First-principles data

[optB88-vdW] monoclinic CaMg5La2 [C2/m], neutral vacancy on the La sublattice, supercell of 32 atoms: electronic density of states near the Fermi level (within about 0.4 eV) = 0.816 states/eV per atom